Computed values

Task: estimate the DFT-PBEsol result for MnPt2Li (Fm-3m, cubic) (remark: not the ground state).
Answer: net magnetic moment μ 1.05 μB per atom

Task: estimate the MS-PBEl result for ZrMnIr (Imma, orthorhombic) (+1.5% biaxial strain in the (001) plane).
Answer: net magnetic moment μ 0.00 μB per atom

Q: What does r2SCAN+rVV10 give for ScInGaTiO6 (R3, rhombohedral)?
A: The net magnetic moment μ is 0.10 μB per atom.

Q: What does DFT-HSE06 give for WFeRu6 (P4/mmm, tetragonal) (+1.12% shear strain between [001] and [110]) (remark: not the ground state)?
A: The net magnetic moment μ is 0.03 μB per atom.